Calculations on monoclinic Ge3BrCl5 [C2/m, No. 12] with r2SCAN+rVV10 yield a mean Bader charge (Ge) of 1.17 e, a mean Bader charge (Br) of -0.49 e and a mean Bader charge (Cl) of -0.60 e.